r2SCAN+U gives NiGeF$_{6}$ (R$\bar{3}$) a mean combined spin moment of each Ni atom and the polarization it induces of 2 μB.
DFT (r2SCAN) predicts that KCuPaS4 (P21/m) has a principal EFG component V$_{zz}$ at the K site of 1.10 ×10²¹ V/m², an EFG asymmetry (K) of 0.56, a K quadrupolar coupling constant C$_{Q}$ (absolute value) of 1.60 MHz, a highest K NQR frequency of 0.842 MHz, a principal EFG component V$_{zz}$ at the Cu site of -4.50 ×10²¹ V/m² and an EFG asymmetry (Cu) of 0.87.